## alpha-quartz SiO2 (space group No. 154), complex formed by F replacing O and a H interstitial defect (F_O–H_i), q = 0, point group C1
PBEsol at r²SCAN's lattice results
length of the defect's H-Si bond: 1.458 Å
length of the defect's F-Si bond: 1.590 Å

## Si-I, complex formed by the vacancy and a H interstitial defect (V_Si–H_i), +1 charge state, C_3v configuration
PBEsol at r²SCAN's lattice results
length of the H–Si bond at the defect center in a supercell of 64 lattice sites with single-k-point sampling: 1.514 Å

## β-Si3N4 (space group No. 176), complex formed by antisite Si on the N sublattice and a H interstitial defect (Si_N–H_i), charge state 0, C1 symmetry, close to Cs
HSE06 at r²SCAN's lattice results
length of the defect's H-Si bond: 1.479 Å

## orthorhombic Si2N2O (space group No. 36), complex formed by F replacing O and a H interstitial defect (F_O–H_i), q = -2, point group C1
PBEsol at r²SCAN's lattice results
remark: the structure may be metastable in r2SCAN
length of the defect's H-Si bond: 1.592 Å
length of the defect's F-Si bond: 1.759 Å

## tetragonal HfSiO4 (space group No. 141), complex formed by antisite Si on the Hf sublattice and a H interstitial defect (Si_Hf–H_i), q = -1, point group C1
r2SCAN meta-GGA results
length of the defect's H-Si bond: 1.393 Å
net μ_spin: 0 μB

## C (space group Fd-3m), Si on C's site next to interstitial H, charge -1, C3v symmetry
PBEsol at r²SCAN's lattice results
length of the defect's H-Si bond: 1.413 Å

## monoclinic ZrHfO4 (space group No. 7), complex formed by Si replacing Hf and a H interstitial defect (Si_Hf–H_i), orthorhombic (polar), alternately stacked (001) planes of Hf and Zr, defect charge -1, C1 point symmetry
HSE06 at r²SCAN's lattice results
length of the defect's H-Si bond: 1.404 Å

## 4H-SiC (space group No. 186), complex formed by antisite Si on the C sublattice and a H interstitial defect (Si_C–H_i), polytype 4H, total charge Q = -1, local symmetry Cs
PBEsol at r²SCAN's lattice results
length of the shortest H–Si bond at the defect center: 1.584 Å

## Ge-I, complex formed by substitutional Si and a H interstitial defect (Si_Ge–H_i), C3v-symmetric defect of charge -1, computed at the measured unit-cell dimensions
HSE06 hybrid DFT results
remark: the cell may be too small
length of the H–Si bond at the defect center in a supercell of 64 lattice sites with single-k-point sampling: 1.566 Å